We ran r²SCAN+rVV10 on the band of the symmetric Si-C stretch of CH3 bonded to Si (mixed with the motion of the slab's own bonds; symmetric Si-O stretch of O bonded to two Si; one mode per cell) at the reacting site after the step O-H* + SiMe3(OEt) → O-SiMe2(OEt)* + CH4 on Q³ α-cristobalite SiO2(101) surface (4.9 SiOH nm⁻²) (cell covering 1.6 square nanometres) (remark: such values missed their lab check in r2SCAN+rVV10; the product may have lower forms; less sure, as it couples to atoms that were held) and found that its harmonic wavenumber is 611 cm-1 and its harmonic wavenumber with D in place of H is 561 cm-1.